First-principles data

DFT-LDA predicts that ScTa3Nb4 (space group P4/mmm) (remark: doubtful: it includes the strain energy of another functional's geometry) has a formation energy of 0.1 eV per atom. DFT (PBEsol) predicts that BaZrAs2O8 (space group P-3, No. 147) has a computed band gap of 3.9 eV. DFT (PBEsol) gives TaFe2Rh (space group I4/mmm, No. 139) (in the CrFe2Rh lattice) a magnetic moment of 0.3 μB per atom. r2SCAN meta-GGA gives ordered Sn0.25Si0.75 (space group P-6m2, No. 187) (in the GeSi3 lattice) a density of states within about 0.2 eV of the Fermi level of 0.114 states/eV per atom. HSE06 hybrid DFT predicts that CaMgZn2Bi2N6 (space group P1, No. 1) (remark: doubtful: it includes the strain energy of another functional's geometry) has an energy of mixing from CaMg3Bi2N6 and CaZn3Bi2N6 in the P1 structure of -2.431 meV/atom. DFT (PBEsol) gives MnCo3B2 (space group Fmm2, No. 42) a Poisson's ratio (Hill average) of 0.289, a longitudinal speed of sound in a polycrystal of 7.320 km/s, a transverse speed of sound in a polycrystal of 3.991 km/s and an elastic Debye temperature of 647.5 K. HISS predicts that Na2CuAsTe4 (space group I-42m, No. 121) (remark: doubtful) has a computed smallest direct gap of 0.732 eV. PET-MAD-S 1.6 (machine-learned potential) predicts that MoW2N3 (space group R32, No. 155) has a formation energy of -0.3 eV per atom.